NaRb2TlCl6 [R-3, no. 148] | r²SCAN+SOC | atomic volume: 29.2 Å3/atom
Sn2STe [Cm, no. 8] | PET-MAD-S 1.6 (machine-learned potential) | atomic volume: 29.4 Å3/atom
BaSr2Al2MoO9 [P-3m1, no. 164] | r2SCAN meta-GGA | atomic volume: 11.7 Å3/atom
Cs4Rb2OTe2 [C2/m, no. 12] | GGA-PBEsol | atomic volume: 39.2 Å3/atom